Simulation summary

With GGA-PBE, we obtain for a (0 1 0)-oriented ordered Zr0.5Hf0.5O2 surface (space group #59) (7.1 Å film) (remark: doubtful: it includes the strain energy of another functional's geometry) a surface energy of 0.91 J/m2.